Al2FeIr2MnV2 (space group No. 115) by r²SCAN => magnitude of m_s(Fe) with SOC 2.11 μB
CKNpO5 (space group No. 194) by r2SCAN+U => magnitude of m_s(Np) with SOC 1.49 μB
CsNpSe2 (space group No. 194) by r2SCAN+rVV10 => magnitude of m_s(Np) with SOC 3.62 μB, total spin moment M_spin with spin–orbit coupling (SOC) 3.88 μB per formula unit
HfMnCo4 (space group F-43m) by r²SCAN => magnitude of m_s(Hf) with SOC 0.34 μB, magnitude of m_s(Mn) with SOC 3.76 μB, magnitude of m_s(Co) with SOC 1.72 μB, total spin moment M_spin with spin–orbit coupling (SOC) 9.52 μB per formula unit
AuInMnTe3 (space group No. 63) by r2SCAN+rVV10 => magnitude of m_s(Mn) with SOC 4.07 μB, total spin moment M_spin with spin–orbit coupling (SOC) 3.95 μB per formula unit
Pb4CrSb3O13 (space group R3m) by r2SCAN+U => magnitude of m_s(Cr) with SOC 2.46 μB
NiPtRu2 (space group No. 25) by r²SCAN => magnitude of m_s(Ni) with SOC 0.36 μB
Br9Cs3Mn2Sn (space group No. 164) by r2SCAN+U+rVV10 => magnitude of m_s(Mn) with SOC 4.52 μB